We ran r2SCAN and HSE06 on Ba₂CuSi₂O₇ (No. 113) and found that its largest shear thickness coupling k2 is 1.3 %, its largest clamped film e31f is 0.21 C/m² and its largest harvesting figure is 0.6 GPa.